First-principles data

We ran HSE06 on ZrTiCo2Cu2In2 in P-4m2 (+1.6% biaxial strain in the (110) plane, other dimensions held) and found that its average DOS within approximately ±0.2 eV of the Fermi level is 0.707 states/eV per atom, its ΔE vs. the undeformed cell is 7.187 meV per atom and its mean biaxial stress (tension positive) is 4.596 GPa. When VMo2 in I4/mmm is calculated with HSE06, the average DOS within approximately ±0.2 eV of the Fermi level is 0.381 states/eV per atom and the mean Fermi velocity ⟨v_F⟩ is 8.276 10⁵ m/s. We ran PBEsol+D3(BJ) on Ag2MgGeS2Te2 in Fmm2 and found that its average DOS within approximately ±0.2 eV of the Fermi level is 0.067 states/eV per atom. When Pb2TiNbO6 in P4/mmm (+2% biaxial strain in the (001) plane, other dimensions held) is calculated with AM05, the average DOS within approximately ±0.2 eV of the Fermi level is 0.266 states/eV per atom. We ran r2SCAN+D3(BJ)-ATM on TiVMo2O6 in R3 (remark: doubtful) and found that its average DOS within approximately ±0.2 eV of the Fermi level is 0.216 states/eV per atom, its near-E_F spin polarization is -86.77 % and its highest spin magnetic moment among all atomic sites is 1.711 μ_B. We ran HSE12s on ThSiSe in I4/mmm ([110]–[001] shear strain: +1.5%) and found that its average DOS within approximately ±0.2 eV of the Fermi level is 0.083 states/eV per atom, its ΔE vs. the undeformed cell is 1.051 meV per atom and its τ is 0.961 GPa. When Ta2Nb2CN in Imm2 is calculated with HSE12s, the average DOS within approximately ±0.2 eV of the Fermi level is 0.663 states/eV per atom. We ran LAK on MgTa2Zr in P4mm (fixed MgHf2Zr cell) and found that its average DOS within approximately ±0.2 eV of the Fermi level is 0.999 states/eV per atom and its mean Fermi velocity ⟨v_F⟩ is 2.520 10⁵ m/s.